Simulation summary

| Crystal | Symmetry | Theory | Remark | Result |
|---|---|---|---|---|
| CdAlGeN3 | P21 | PBEsol | - | hole mass (harmonic mean over directions) 1.092 m_e; shear modulus (Hill average) 87.51 GPa; Young's modulus (Hill average) 224.9 GPa; highest zone-centre vibration of the computed cell 799.0 cm⁻¹; Poisson's ratio (Hill average) 0.285; longitudinal speed of sound in a polycrystal 7.080 km/s |
| SrK2SiS3Se | P1 | LDA | - | hole mass (harmonic mean over directions) 1.319 m_e |
| CsRbKSb | F-43m | HSEsol | doubtful | hole mass (harmonic mean over directions) 0.749 m_e |
| Ge3SeS5 | R3 | LDA | - | hole mass (harmonic mean over directions) 0.457 m_e |
| MgZn2Hg3Se4Te2 | Cm | PBEsol | doubtful: the gap is so narrow that the bands may be inverted | hole mass (harmonic mean over directions) 0.080 m_e |
| Rb4SeTe | P4/mmm | mBJ | doubtful | hole mass (harmonic mean over directions) 3.972 m_e |
| In4AlP2As3 | R3m | r2SCAN | - | hole mass (harmonic mean over directions) 0.141 m_e |
| MgPb3SeSTe2 | Pm | r2SCAN | - | hole mass (harmonic mean over directions) 0.646 m_e |
| CsB3S5 | P1 | PBEsol | - | hole mass (harmonic mean over directions) 1.818 m_e; shear modulus (Hill average) 9.75 GPa; Young's modulus (Hill average) 25.40 GPa; Poisson's ratio (Hill average) 0.303; longitudinal speed of sound in a polycrystal 3.635 km/s |
| Te3SeO8 | Pm | r²SCAN+D3(BJ) | - | hole mass (harmonic mean over directions) 1.498 m_e; highest zone-centre vibration of the computed cell 860.4 cm⁻¹ |
| Y4S5Te | C2/m | r2SCAN | - | hole mass (harmonic mean over directions) 0.614 m_e |
| InGa2Al2P5 | I-4m2 | vdW-DF-C09 | - | hole mass (harmonic mean over directions) 0.267 m_e |
| Ba3Ga3Ge2SbO14 | P321 | PBEsol | doubtful | hole mass (harmonic mean over directions) 5.045 m_e |
| ZnGeTeO6 | P312 | AK13 | - | hole mass (harmonic mean over directions) 4.081 m_e |
| Li2Na2HfTe4 | C222 | HISS | doubtful | hole mass (harmonic mean over directions) 2.778 m_e |
| MgB2GeO6 | R-3 | LDA | - | hole mass (harmonic mean over directions) 1.413 m_e; shear modulus (Hill average) 107.2 GPa; Young's modulus (Hill average) 266.9 GPa; elastic constant C11 419.0 GPa; elastic constant C12 119.1 GPa |